We ran r²SCAN on a neutral vacant tin site (site 1 of 2) in ordered Sn₀.₅Ge₀.₂₅Si₀.₂₅O₂ in P2, monoclinic (calculated in a cell of 48 atoms) and found that its mean outward shift of the defect site's first shell of neighbours is 0.030 Å and its largest shift of a host atom is 0.149 Å.
We ran GGA-PBEsol on a neutral vacant germanium site in GeSi₂N₄ in P2₁/m, monoclinic (calculated in a cell of 28 atoms) and found that its mean outward shift of the defect site's first shell of neighbours is 0.054 Å and its largest shift of a host atom is 0.161 Å.
When a neutral vacant hafnium site (site 1 of 2) in Hf₆C₅ in C2/m, monoclinic (calculated in a cell of 33 atoms) is calculated with r²SCAN, the mean outward shift of the defect site's first shell of neighbours is 0.124 Å and the largest shift of a host atom is 0.136 Å.
We ran GGA-PBEsol on a neutral vacant thorium site in ThSb₂ in Cmme, orthorhombic (24-atom simulation cell, +1.5% equibiaxial strain parallel to (110)) and found that its mean outward shift of the defect site's first shell of neighbours is -0.017 Å and its largest shift of a host atom is 0.048 Å.